Computed values

Compound	Space group	Theory	G-modulus [GPa]	E [GPa]
SnTi2Sc	Cmcm, No. 63	r²SCAN	54	135
HgPrCsTe3	Cmcm, No. 63	r²SCAN+rVV10	13	32
La3SnC	Pm-3m	r²SCAN+rVV10	45	110
GaAuV6	Pm-3, No. 200	r²SCAN	79	202
Lu3AlN2	P63/mmc	r²SCAN	91	218
Al2GeS	I-42d	r²SCAN+rVV10	38	96
Pd4YCa3	Pm, No. 6	r²SCAN	25	66
SrSc2Te4	Pnma	r²SCAN	25	64
CuCo2SiO5	C2/m	r²SCAN+U	37	100
hexagonal Mn5Si3	P63/mcm	r²SCAN	89	222
cobalt gallate	Fd-3m, No. 227	r²SCAN+U	81	214
rhombohedral BiAlO3	R3c	r²SCAN+rVV10	79	200
Al2Fe8Si	C2/m, No. 12	r²SCAN	54	146
ZrNa2S3	C2/m, No. 12	r²SCAN	32	78
CuHg2AlS4	I-4	r²SCAN	24	64
MgSbF5	C2/c, No. 15	r²SCAN	22	56
W2Co3P	P63/mmc	r²SCAN	181	458
Bi4SeS2	R-3m, No. 166	r²SCAN+D4	16	42
YInN2	Pna21	r²SCAN	32	88
ZrAsTe	Immm, No. 71	r²SCAN	45	111
MoCoTeO6	P2_12_12, No. 18	r²SCAN+U+rVV10	36	92
ZnIn2SnSb4	I-42m	r²SCAN	24	62
In8CoCa2	P4/mmm, No. 123	r²SCAN	32	80
Pr2SbO2	I4/mmm, No. 139	GGA-PBEsol	34	87
FeF3	Fd-3m	r²SCAN+U	38	95
Cs2NaAsBr6	Fm-3m	r²SCAN+rVV10	13	32
Na3B7O12	P-1, No. 2	r²SCAN	28	68
GdAsTe	Pnma, No. 62	r²SCAN	45	109
GaFeMgO4	Imma, No. 74	r²SCAN	77	202
ordered RuSe0.5S1.5	P2_1, No. 4	r²SCAN+rVV10	124	302
Sr5Si2P	I4/mcm, No. 140	r²SCAN	26	63
PtRhSr4	C2/c, No. 15	r²SCAN	13	35